With ωB97X-D3(BJ), we obtain for gaseous Sb(OH)2⁺ (singlet, cation of: dihydroxoantimony) a Hirshfeld atomic charge of Sb of 1.06 e, a lowest Hirshfeld charge on a single hydroxo ligand of -0.04 e and a most positive Hirshfeld partial charge on a single hydroxide ligand of -0.02 e.
Calculations on gaseous Sb(NMe2)3⁻ (doublet, anion of: tris(dimethylamido)antimony) with ωB97X-D3(BJ) (remark: the ion is at best metastable) yield a Hirshfeld atomic charge of Sb of 0.19 e, a lowest Hirshfeld group charge among the N(CH3)2 ligands of -0.41 e, a highest charge on one dimethylamino ligand from Hirshfeld population analysis of -0.37 e, a Hirshfeld Nα − Nβ for the Sb atom of 0.56, a Hirshfeld spin population per dimethylamido ligand (lowest value) of 0.07 and a highest Hirshfeld spin population ρ_spin on a single NMe₂ ligand of 0.18.
Calculations on gaseous Sb(SiMe3) (name: (trimethylsilyl)antimony) with ωB97X-D3(BJ) yield a Hirshfeld atomic charge of Sb of -0.03 e, a Hirshfeld charge on the trimethylsilyl ligand of 0.03 e, a Hirshfeld Nα − Nβ for the Sb atom of 1.82 and a Hirshfeld spin population on the trimethylsilyl ligand of 0.18.
With ωB97X-D3(BJ), we obtain for gaseous SbCl5 (name: antimony pentachloride) a Hirshfeld atomic charge of Sb of 0.57 e, a lowest Cl Hirshfeld atomic charge of -0.15 e and a maximum Hirshfeld partial charge among the Cl atoms of -0.09 e.